Au3Cu3Sn2 in P-6m2 (+1% biaxial strain in the (0001) plane) was studied in r²SCAN, where its cell volume per atom equals 17.1 Å³ per atom.
Within GGA-PBE, ZrNb3O8 in Pmm2 is found to have a cell volume per atom of 19.1 Å³ per atom.
Within GGA-PBE, ScGaN2 in R-3m is found to have a cell volume per atom of 10.6 Å³ per atom.
Pb2HfZrO6 in P4mm (ε_biax = +0.8% in the (110) plane) was studied in r²SCAN, where its cell volume per atom equals 14.5 Å³ per atom.
Li2TaNbO6 in Amm2 (ε_biax = +0.75% in the (100) plane) was studied in PET-OMat-S (machine-learned potential), where its cell volume per atom equals 14.6 Å³ per atom.
Within GGA-PBEsol, MgZn4S4Se in R3m (ε_[0001] = +4.5%, uniaxial) (remark: doubtful: the cell isn't fully relaxed) is found to have a cell volume per atom of 21.2 Å³ per atom.
CuIn in P3m1 was studied in PET-MAD-S 1.6 (machine-learned potential) (remark: doubtful: it relaxed to a cell whose proportions differ from the given one's by over 8%), where its cell volume per atom equals 18.3 Å³ per atom.
Ge2Sn3SiN8 in Pm (+1.5% biaxial strain in the (100) plane) was studied in r²SCAN, where its cell volume per atom equals 14.3 Å³ per atom.